First-principles data

## Ag₂KPS₄ (#121)
HSE06 results
calculated minimum vertical gap between the valence and conduction bands: 2.65 eV

## GaCo (#4), (012) facet
r2SCAN results
specific surface energy: 1.6 J/m²

## PdZrSi (#62)
r2SCAN results
volume: 16 Å^3/atom

## Cd₂Ge₂AsP₃ (#5)
DD-r2SCANH with spin-orbit coupling results
DD-r²SCANH direct–fundamental gap difference Eg,dir − Eg: 0.00 eV

## Zr₃Y₄O₁₂ (#2), gap: G0W0, wavelength: 450, height: 90
r2SCAN with the gap of G0W0 from r2SCAN, with independent particles results
largest principal refractive index at 450 nm: 2.02

## ZnLa₃Cl₃ (#221)
r2SCAN results
photon-energy span of the hyperbolic band: 0.00 eV
metric chroma (C*): 12
L* value: 67
a* (+ red, − green): -1
colour coordinate b*: 11.5
solar absorptance αs (flat surface): 56 %

## cubic germanium telluride (#225), NSP calculation
rev-vdW-DF2 results
D_calc: 6.21 g/cm3
experiment: GeTe (halite, Fm-3m): density = 6.14 g/cm³

## Ti2GeSi (P21/m)
r2SCAN with the coupling to phonons results
electronic heat capacity coefficient calculated with r2SCAN, after any correction for spin-orbit interaction: 2.40 mJ/(mol K²)

## Zr₄BN₃ (#221)
r2SCAN results
D_calc: 6.88 g/cm3
ΔE vs. competing phases: 21 meV atom⁻¹
cohesive energy of the solid: 7.07 eV/atom
electronic DOS g(EF): 0.30 per eV per atom

## Nb₆TlSe₈ (#147)
r2SCAN results
ΔEf: -1.0 eV/atom

## TlCdCe (#194)
r2SCAN results
maximum on-site magnetic moment: 1.26 μB
μ0M: 0.00 T
Fermi-level spin polarization magnitude: 0.00 %
energy advantage of parallel spin alignment over the best alternative arrangement: -8 meV per magnetic atom

## WNi2 (Immm), (001) surface, no spin
r2SCAN results
specific surface energy: 3.0 J/m²

## BaAgTeF (P4/nmm)
HSE06 results
calculated minimum vertical gap between the valence and conduction bands: 2.51 eV

## neodymium oxyselenide (#164), (01-11) facet
r2SCAN results
remark: 4f levels left out
IP: 4.8 eV

## AlMg₂AgTe₄ (#121)
a search for other structures (r2SCAN, from learned potentials' guesses) results
energy above this phase of the most stable alternative polymorph from a structure search: 7 meV atom⁻¹

## SnHgRb₂Se₄ (#121)
r2SCAN+rVV10 results
ΔEf: -0.9 eV/atom

## BeFe₂ (#140)
r2SCAN+DMFT at 600 K with a fixed double counting, paramagnetic, with an assumed rate for phonons results
DMFT-calculated specific electrical resistance at 600 K: 91 uOhm cm

## Ru6Ga5Ge (Cmmm)
r2SCAN results
modulus of elasticity in shear: 101 GPa
Young's modulus of elasticity: 264 GPa

## Sc5MgIn3 (P63/mcm), (11-22) surface
PBEsol results
work function Φ: 3.9 eV

## InK₂Sb (#63), (111) facet
r2SCAN results
remark: perhaps lowered by a distortion
specific surface energy: 0.1 J/m²

## Ti2AlN (P63/mmc)
linear response in r2SCAN results
electron-phonon coupling constant λ: 0.28

## SnZnAg₂SeS₃ (#8)
r2SCAN results
ΔEf: -0.5 eV/atom

## mercury ferrite (#227), temperature: 300
HSE06 results
remark: without scattering by spins
maximum directional lattice thermal conductivity κ_lat at T = 300 K (BTE with HSE06 force constants): 3.86 W/(m·K)
average isotopically pure lattice thermal conductivity at 300 K (BTE, HSE06): 3.87 W/(m·K)
lattice thermal conductivity along the a axis at 300 K from the Boltzmann transport equation with HSE06: 3.86 W/(m·K)
HSE06 phonon thermal conductivity in the b direction at 300 K from Boltzmann transport theory: 3.86 W/(m·K)
lattice part of the thermal conductivity parallel to c at 300 K (Boltzmann transport theory, HSE06 hybrid DFT): 3.86 W/(m·K)

## tetragonal silver indium sulfide
r2SCAN's bands fitted to HSE06's (with spin-orbit coupling) results
band-gap energy of the bands employed, from HSE06 with spin-orbit coupling (SOC): 1.49 eV